We ran r²SCAN on Zn5As2S10 in C2 and found that its formation energy is -0.54 eV/atom.

We ran r2SCAN+rVV10 on Sr3LaP3 in R3c and found that its lowest optical vibration at Γ is 64 cm⁻¹, its highest vibration at Γ, with the longitudinal shift is 305 cm⁻¹ and its mean frequency of the polar vibrations is 140 cm⁻¹.

We ran Boltzmann equation in PET-MAD, on a structure that the potential relaxed and DFT didn't on AlReSi in P4/nmm (temperature: 300, grain: 20) and found that its mean lattice thermal conductivity in grains of 20 nm at 300 K by the Boltzmann equation in a learned potential is 6.61 W/(m K).

We ran r2SCAN+rVV10 on Sc6O4Se5 in C2/m and found that its bulk modulus is 93 GPa.